Simulation summary

AsNaS₂ (space group Cc, no. 9) | PBEsol | static k value: 9.6
MgSe₅Sn₄ (space group R3̄m, no. 166) | SCAN+rVV10 | density of states within about 0.2 eV of the Fermi energy: 0.027 states/eV per atom
Al₄CuInO₈ (space group R3m, no. 160) | HSE06 | calculated direct gap E_g,dir: 2.125 eV
Ge₂Mg₂Si (space group Cm, no. 8) | BEEF-vdW | average volume per atom: 21.7 Å3/atom
GeLiRuTa (space group F4̄3m, no. 216), lattice parameters set to LiTaRuSn values | HSE06 | calculated direct gap E_g,dir: 2.067 eV
CoMn2Ni (space group P4/mmm) | PBEsol (remark: not the ground state) | density of states within about 0.2 eV of the Fermi energy: 1.374 states/eV per atom | avg. Fermi velocity v_F: 2.554 10⁵ m/s | spin polarization P close to the Fermi level: 44.21 % | G_H: 153.3 GPa | aggregate Young's modulus Y (VRH): 408.0 GPa | elastic tensor component C11: 619.4 GPa
As₃Ga₂In₂Sb (space group C2, no. 5) | PBEsol | polycrystalline P-wave velocity: 4.203 km s⁻¹ | isotropic aggregate V_S: 2.349 km s⁻¹ | Debye temperature from elastic constants: 260.4 K
AsCuZn (space group P6₃mc, no. 186), biaxially strained by +0.8% in the (112̄0) plane | PBEsol | average volume per atom: 17.6 Å3/atom